Y₃SbTe₂ in P3̄m1, no. 164 by rMS-RPBEl => cell volume per atom 29.6 Å³ per atom
ZrMoSe₂Te₂ in P3m1, no. 156 by SCAN+rVV10 => cell volume per atom 25.0 Å³ per atom
Cs2PbZn2S4 in C2/m by r2SCAN => cell volume per atom 27.9 Å³ per atom
krypton (Kr) in P6₃/mmc, no. 194, at 3 GPa by PET-MAD-S 1.6+D3(BJ) (machine-learned potential) => cell volume per atom 32.9 Å³ per atom
InGa₃N₄ in R3m, no. 160 by HSE06 => cell volume per atom 12.4 Å³ per atom
ZrTiNi₂Cu₂In₂ in P4̄m2, no. 115 by PBEsol => cell volume per atom 14.8 Å³ per atom
NaMg₂AlS₄ in I4̄2m, no. 121 by PBEsol => cell volume per atom 22.4 Å³ per atom
SrCaZn₂Si₂ in P3̄m1, no. 164 by optB88-vdW => cell volume per atom 22.7 Å³ per atom